Computed values

Formula	Space group	Functional	Magnetic moment per atom [Bohr magnetons per atom]
Bi14SnTcAs8S12	#6	r2SCAN	0.00
CaMgMo6S8	P1	r2SCAN	0.00
Cs2Hf9N12	#12	r2SCAN	0.00
Zr2SnN4	#227	r²SCAN+rVV10	0.00
Y2HfGeN2	P63/mmc	r2SCAN	0.00
RbLaSe2	#166	r²SCAN+rVV10	0.00
Ca4AgAsSe2	#139	r²SCAN+rVV10	0.00
CsSiTe2	#12	r2SCAN	0.00